DFT results

Mg-Ni-In compound Mg<sub>2</sub>Ni<sub>3</sub>In [No. 194]; DFT (r2SCAN); reflectance at 450 nm: 47 %; reflectance at 550 nm: 52 %; reflectance at 633 nm: 62 %; reflectance at 650 nm: 63 %
HoAgPb [P63mc]; DFT (r2SCAN); reflectance at 450 nm: 50 %; reflectance at 550 nm: 56 %; reflectance at 633 nm: 58 %; reflectance at 650 nm: 58 %
Nb-Cr-Mn compound Nb<sub>5</sub>Cr<sub>4</sub>Mn [No. 123]; DFT (r2SCAN); reflectance at 450 nm: 60 %; reflectance at 550 nm: 59 %; reflectance at 633 nm: 57 %; reflectance at 650 nm: 56 %
Mg2VRh3 [Cmmm]; DFT (r2SCAN); reflectance at 450 nm: 63 %; reflectance at 550 nm: 57 %; reflectance at 633 nm: 57 %; reflectance at 650 nm: 57 %
B2 LaHg; DFT (r2SCAN); reflectance at 450 nm: 52 %; reflectance at 550 nm: 70 %; reflectance at 633 nm: 62 %; reflectance at 650 nm: 61 %
Ag-Zn-Ga compound Ag<sub>6</sub>ZnGa<sub>8</sub> [No. 148]; DFT (r2SCAN); reflectance at 450 nm: 74 %; reflectance at 550 nm: 74 %; reflectance at 633 nm: 73 %; reflectance at 650 nm: 73 %
Sr<sub>2</sub>In<sub>3</sub>Ge (strontium indium germanide) [No. 25]; DFT (r2SCAN); reflectance at 450 nm: 46 %; reflectance at 550 nm: 52 %; reflectance at 633 nm: 46 %; reflectance at 650 nm: 45 %
La3Ru8P8 [P4/mmm]; DFT (r2SCAN); reflectance at 450 nm: 45 %; reflectance at 550 nm: 46 %; reflectance at 633 nm: 44 %; reflectance at 650 nm: 44 %
Sr-Y-Al compound SrYAl<sub>4</sub> [No. 216]; DFT (r2SCAN); reflectance at 450 nm: 56 %; reflectance at 550 nm: 61 %; reflectance at 633 nm: 57 %; reflectance at 650 nm: 57 %
Ba-Pd-Bi compound Ba<sub>2</sub>Pd<sub>2</sub>Bi [No. 15]; r2SCAN+rVV10; reflectance at 450 nm: 40 %; reflectance at 550 nm: 41 %; reflectance at 633 nm: 43 %; reflectance at 650 nm: 44 %
Sc-Ru-Rh-In compound ScRuRhIn [No. 47]; DFT (r2SCAN); reflectance at 450 nm: 45 %; reflectance at 550 nm: 46 %; reflectance at 633 nm: 50 %; reflectance at 650 nm: 50 %
Ba-Rh-In compound BaRhIn [No. 14]; DFT (r2SCAN); reflectance at 450 nm: 48 %; reflectance at 550 nm: 49 %; reflectance at 633 nm: 50 %; reflectance at 650 nm: 50 %
TaSe4 [P4/mcc]; DFT (r2SCAN); reflectance at 450 nm: 38 %; reflectance at 550 nm: 35 %; reflectance at 633 nm: 36 %; reflectance at 650 nm: 36 %
MgFe6Sn6 [P6/mmm]; DFT (r2SCAN); reflectance at 450 nm: 52 %; reflectance at 550 nm: 52 %; reflectance at 633 nm: 52 %; reflectance at 650 nm: 52 %
ordered CaCu<sub>2</sub>Ge<sub>0.5</sub>Si<sub>1.5</sub> [No. 115]; DFT (r2SCAN); reflectance at 450 nm: 34 %; reflectance at 550 nm: 53 %; reflectance at 633 nm: 66 %; reflectance at 650 nm: 67 %
Pd4Cu5Al [P-1]; DFT (r2SCAN); reflectance at 450 nm: 57 %; reflectance at 550 nm: 62 %; reflectance at 633 nm: 65 %; reflectance at 650 nm: 65 %
Ba-Ni-Ga compound BaNiGa<sub>6</sub> [No. 123]; DFT (r2SCAN); reflectance at 450 nm: 57 %; reflectance at 550 nm: 50 %; reflectance at 633 nm: 53 %; reflectance at 650 nm: 53 %
Ba-Zn-In compound Ba<sub>6</sub>ZnIn<sub>5</sub> [No. 65]; DFT (r2SCAN); reflectance at 450 nm: 63 %; reflectance at 550 nm: 67 %; reflectance at 633 nm: 65 %; reflectance at 650 nm: 64 %
Ni-Cu-Zn compound Ni<sub>5</sub>Cu<sub>5</sub>Zn<sub>2</sub> [No. 12]; DFT (r2SCAN); reflectance at 450 nm: 56 %; reflectance at 550 nm: 58 %; reflectance at 633 nm: 62 %; reflectance at 650 nm: 63 %
ordered Hg<sub>0.8</sub>Zn<sub>0.2</sub>Te [No. 160]; r2SCAN+rVV10; reflectance at 450 nm: 33 %; reflectance at 550 nm: 38 %; reflectance at 633 nm: 39 %; reflectance at 650 nm: 39 %
Rh-Pt-Ga compound Rh<sub>3</sub>PtGa<sub>2</sub> [No. 26]; DFT (r2SCAN); reflectance at 450 nm: 58 %; reflectance at 550 nm: 63 %; reflectance at 633 nm: 65 %; reflectance at 650 nm: 65 %
Ba-Rh-Zn compound BaRh<sub>2</sub>Zn<sub>3</sub> [No. 191]; DFT (r2SCAN); reflectance at 450 nm: 49 %; reflectance at 550 nm: 45 %; reflectance at 633 nm: 49 %; reflectance at 650 nm: 49 %
BaIrSi<sub>2</sub> (barium iridium silicide) [No. 166]; DFT (r2SCAN); reflectance at 450 nm: 28 %; reflectance at 550 nm: 42 %; reflectance at 633 nm: 46 %; reflectance at 650 nm: 47 %
HfNiCuAl [F-43m]; DFT (r2SCAN); reflectance at 450 nm: 35 %; reflectance at 550 nm: 42 %; reflectance at 633 nm: 46 %; reflectance at 650 nm: 49 %
Sc<sub>3</sub>RhIn<sub>2</sub>AlGe<sub>2</sub> [No. 38]; DFT (r2SCAN); reflectance at 450 nm: 51 %; reflectance at 550 nm: 48 %; reflectance at 633 nm: 48 %; reflectance at 650 nm: 47 %
YNi<sub>3</sub>Si<sub>2</sub> (yttrium nickel silicide) [No. 194]; DFT (r2SCAN); reflectance at 450 nm: 40 %; reflectance at 550 nm: 48 %; reflectance at 633 nm: 54 %; reflectance at 650 nm: 56 %
Zn2Ga [Fd-3m]; DFT (r2SCAN); reflectance at 450 nm: 89 %; reflectance at 550 nm: 90 %; reflectance at 633 nm: 90 %; reflectance at 650 nm: 90 %
ZrTi2AgN [P4/mmm]; DFT (r2SCAN); reflectance at 450 nm: 54 %; reflectance at 550 nm: 49 %; reflectance at 633 nm: 53 %; reflectance at 650 nm: 53 %
Mg<sub>2</sub>IrGe<sub>2</sub> (magnesium iridium germanide) [No. 127]; DFT (r2SCAN); reflectance at 450 nm: 45 %; reflectance at 550 nm: 44 %; reflectance at 633 nm: 43 %; reflectance at 650 nm: 43 %
CuSbTe [No. 12]; r2SCAN+rVV10; reflectance at 450 nm: 48 %; reflectance at 550 nm: 47 %; reflectance at 633 nm: 44 %; reflectance at 650 nm: 43 %
Fe-Ni-Cu compound FeNi<sub>4</sub>Cu<sub>3</sub> [No. 139]; DFT (r2SCAN); reflectance at 450 nm: 62 %; reflectance at 550 nm: 65 %; reflectance at 633 nm: 67 %; reflectance at 650 nm: 67 %
Ba3Rh2Zn4 [C2/m]; DFT (r2SCAN); reflectance at 450 nm: 57 %; reflectance at 550 nm: 55 %; reflectance at 633 nm: 54 %; reflectance at 650 nm: 54 %